- amorphous InGaZnO₄ quenched at 270 K/ps, O atom (neighbours Ga at 1.86 Å (which has 4 O), Zn at 2.06 Å (5 O), Zn at 2.13 Å (4 O), Zn at 2.15 Å (4 O); 2.4 Å from the defect) at interstitial H (charge 0; as H on metal; nearest metals Zn at 1.7 Å, Zn at 1.7 Å, Zn at 2.6 Å, Zn at 2.7 Å and Zn at 3.0 Å): LAK on r2SCAN geometries (remark: a learned potential made the glass; this form is never the stable one in HSE06) isotropic ¹⁷O hyperfine coupling -38.3 MHz, principal ¹⁷O hyperfine value (smallest in size) -24.3 MHz, principal ¹⁷O hyperfine value (middle in size) -24.3 MHz, principal ¹⁷O hyperfine value (largest in size) -66.2 MHz